Crystal  Space group  System  Theory  Remark  Result  measured
stannite-type Cu<sub>2</sub>CdSnSe<sub>4</sub>  -  -  hybrid DFT (HSE06)  doubtful  theoretical maximum bandgap in the neighbourhood of the Fermi energy 0.633 eV  band gap = 0.96 eV (tetragonal)
tetragonal Al1 La2 Ni4 P3  P-4m2, No. 115  neutral Al<sub>P</sub> (4-fold site), 30-atom supercell  DFT (r2SCAN)  -  D(E) averaged from about 0.4 eV below to about 0.4 eV above E<sub>F</sub> 0.564 states/eV per atom  -
rhombohedral F3 K1 Sn1  R-3, No. 148  (10-11)-oriented surface, 21.4 Å slab  DFT (PBEsol)  -  conduction band minimum below the vacuum level 1.40 eV  -
tetragonal Cu1 F6 K2 Ni1  I4/mmm, No. 139  Zn<sub>Cu</sub>, 1 out of 4  optB88-vdW  -  cell spin magnetic moment 5 μB; max. atomic spin moment m<sub>s</sub> 1.442 μB  -
hexagonal Ge2 Ru3 Sc3 Si1  P-62m, No. 189  neutral Si<sub>Ru</sub>, 27-atom supercell  DFT (PBEsol)  -  D(E) averaged from about 0.4 eV below to about 0.4 eV above E<sub>F</sub> 0.395 states/eV per atom  -
monoclinic Ca3 Hf1 O8 Sr3  C2/m, No. 12  -  mBJ  doubtful  direction-averaged hole mass m<sub>h</sub> (harmonic mean) 1.332 m0  -
monoclinic C3 Ge1 Si3 Sn1  Pm, No. 6  -  MS2  -  D(E) averaged from about 0.4 eV below to about 0.4 eV above E<sub>F</sub> 0.066 states/eV per atom  -
cubic Ca12 O4 Si3 Sn1  Im-3m, No. 229  -  PBE0  -  theoretical bandgap energy 1.05 eV  -
tetragonal Cu2 Mg1 Mn1 S4  I-42m, No. 121  (100)-oriented surface, 8.0 Å slab  r2SCAN+rVV10  doubtful: it includes the strain energy of another functional's geometry  surface formation energy 1.11 J/m²  -
tetragonal In1 Pt2 Sc2  P4/mbm, No. 127  -  DFT (r2SCAN)  -  formation energy -1.16 eV/atom  -
trigonal Ga3 In1 S2 Se2  P-3m1, No. 164  neutral V<sub>Ga</sub> (next to 1 In and 3 S), 48-atom supercell  r2SCAN+D3(BJ)  doubtful  cell spin magnetic moment 0.375 μB; max. atomic spin moment m<sub>s</sub> 0.031 μB  -
At2 Cd1  -  neutral V<sub>Cd</sub> in a sheet, 36-atom supercell  DFT (PBEsol)  doubtful  vacuum work function 5.80 eV  -
orthorhombic Co1 Hf1 Si2  Cmcm, No. 63  (001)-oriented surface, 5.8 Å slab  DFT (r2SCAN)  -  vacuum work function 4.49 eV  -
monoclinic As1 P3  Pm, No. 6  sheet, 3L  HSE12  doubtful  conduction band minimum below the vacuum level 3.84 eV  -
tetragonal Ta4 W5  I4/mmm, No. 139  -  DFT (PBEsol)  -  D(E) averaged from about 0.2 eV below to about 0.2 eV above E<sub>F</sub> 0.575 states/eV per atom; shear modulus (VRH average) 99.39 GPa; Hill-averaged Young's modulus 265.3 GPa; elastic stiffness coefficient c<sub>11</sub> 417.2 GPa; elastic stiffness coefficient c<sub>12</sub> 198.8 GPa; elastic stiffness coefficient c<sub>13</sub> 184.2 GPa  -
MnAl  P4/mmm  Ga substituting for Al, 25% Ga  PBEsol+DMFT  -  maximum dynamically screened moment of a d shell in the paramagnetic state 2.320 μB; largest instantaneous d-shell moment m<sub>inst</sub> 2.804 μB  -